DFT results

We ran vdW-DF-cx on BaLaPd2P2 [P-3m1] and found that its calculated band gap is 0.00 eV. When Ti3PtS8 [R-3m] ((0001)-plane biaxial strain: +1.5%) is calculated with evGW@r2SCAN, the calculated band gap is 1.37 eV.